Computed values

Task: estimate the DD-RSH-CAM result for interstitial F in rhombohedral BaTiO3 (R3m).
Answer: nearest-neighbour F–Ti distance, charge state +1 2.05 Å and nearest-neighbour F–Ti distance, charge state -1 2.10 Å

Task: estimate the DD-RSH-CAM result for fluorine replacing oxygen (FO) in rutile titanium dioxide (P42/mnm, no. 136).
Answer: nearest-neighbour F–Ti distance, charge state +1 2.11 Å, off-centre displacement of the F atom at charge +1 0.03 Å, nearest-neighbour F–Ti distance, charge state 0 2.09 Å and off-centre displacement of the F atom at charge 0 0.04 Å